DFT results

At the PBEsol ΔSCF on r2SCAN+rVV10 geometries level, a surface W atom (bonded to 10 W, and to Cl of the adsorbate; level with the adsorbate-free surface's top heavy atom; one of 2 alike) beside reacted HCl (split into Cl (on W) and H (on W)) on bare W(110) (coverage 0.88 per nm²) (remark: its lab check passed, but had no case like this; other products may be lower) shows a W 4f7/2 core-level binding energy relative to E$_{F}$ (calibrated against one experimental peak) of 31.25 eV and a XPS chemical shift of W 4f7/2 from the substrate component of -0.14 eV.